Computed values

BaMg2O3 (Immm), temperature: 300 / Boltzmann equation in the hybrid HSE06 / mean lattice thermal conductivity at 300 K by the Boltzmann equation in HSE06: 8.94 W/(m K) / lattice thermal conductivity in its worst direction at 300 K by the Boltzmann equation in HSE06: 7.37 W/(m K) / ratio of the best direction's lattice thermal conductivity to the worst's at 300 K by the Boltzmann equation in HSE06: 1.41 / mean width of the phonons, as a share of their frequency, at 300 K by the Boltzmann equation in HSE06: 1.97 % / share of the lattice thermal conductivity that is tunnelling between modes at 300 K by the Boltzmann equation in HSE06: 4.37 %
La2MgGeO6 (P21/c), temperature: 300 / Boltzmann equation in the hybrid HSE06 / mean lattice thermal conductivity at 300 K by the Boltzmann equation in HSE06: 4.28 W/(m K) / lattice thermal conductivity in HSE06 at 300 K in the worst direction: 3.76 W/(m K) / ratio of the best direction's lattice thermal conductivity to the worst's at 300 K by the Boltzmann equation in HSE06: 1.28 / mean width of the phonons, as a share of their frequency, at 300 K by the Boltzmann equation in HSE06: 2.65 % / share of the lattice thermal conductivity that is tunnelling between modes at 300 K by the Boltzmann equation in HSE06: 10.86 %
α-quartz silicon dioxide (P3221), temperature: 300 / Boltzmann equation in the hybrid HSE06 / mean lattice thermal conductivity at 300 K by the Boltzmann equation in HSE06: 4.74 W/(m K) / lattice thermal conductivity in its worst direction at 300 K by the Boltzmann equation in HSE06: 3.99 W/(m K) / ratio of the best direction's lattice thermal conductivity to the worst's at 300 K by the Boltzmann equation in HSE06: 1.56 / mean width of the phonons, as a share of their frequency, at 300 K by the Boltzmann equation in HSE06: 2.30 % / share of the lattice thermal conductivity that is tunnelling between modes at 300 K by the Boltzmann equation in HSE06: 9.00 %; vs experiment: thermal conductivity 7.1 W/(m K) (quartz, polycrystal, 298 K)
AlVO3 (R-3), temperature: 300 / Boltzmann equation in the hybrid HSE06 (remark: without scattering by spins) / mean lattice thermal conductivity at 300 K by the Boltzmann equation in HSE06: 21.60 W/(m K) / lattice thermal conductivity in its worst direction at 300 K by the Boltzmann equation in HSE06: 21.02 W/(m K) / ratio of the best direction's lattice thermal conductivity to the worst's at 300 K by the Boltzmann equation in HSE06: 1.08